First-principles data

PBE+D3(BJ) predicts that SbTaBr$_{8}$ (#10) (remark: doubtful) has a hole mass (harmonic mean over directions) of 0.860 m_e.
r2SCAN predicts that CdMg$_{4}$Se$_{5}$ (#160) has a computed band gap of 2.26 eV.
PBE gives NiCu2Al5 (Pmm2) (remark: doubtful: it includes the strain energy of another functional's geometry) a formation energy of -0.17 eV per atom.
PBE+U predicts that CuPb$_{2}$TeO$_{6}$ (#87) (+2% biaxial strain parallel to (001), zero out-of-plane strain) has a largest spin moment on one atom of 0.717 μB.
AM05 gives CdCuSSe (R3m) a density of states within about 0.4 eV of the Fermi level of 0.529 states/eV per atom.
PBEsol predicts that WNb (Cmmm) (on the lattice of WMo) has a mean distance to the nearest neighbour of 2.716 Å and a mean distance from the Nb site to its 8 nearest neighbours of 2.721 Å.
HSEsol gives Ba$_{2}$SbTaO$_{6}$ (#225) a computed smallest direct gap of 2.572 eV.
PET-OMAD-S+D3(BJ) (machine-learned potential) gives Cu3AgBr4 (P-43m) a volume of 22.6 Å³ per atom.